a fit to the RPA's screening (on r2SCAN's bands) run on cubic perovskite SrTiO3 finished: reciprocal screening length = 1.44 Å⁻¹
spin-polarised G₀W₀@r2SCAN run on ZnMnTi2O6 (R3), start: r²SCAN finished: E(lowest empty d) − E_CBM (G0W0, r2SCAN starting point) = 0.00 eV
Meep, on r2SCAN run on PdAg4 (C2/m) finished: wire-grid polarization extinction ratio (PER) at 365 nm = 15.4 dB, wire grid polariser transmission at 365 nm = 60 %
r2SCAN with independent particles and r2SCANh's gap, where absorption reaches 1 per μm run on antiperovskite Ca3BiN (Pm-3m), gap: own, wavelength: 589, thickness: 500 finished: absorption onset (α = 1 μm⁻¹) = 1.20 eV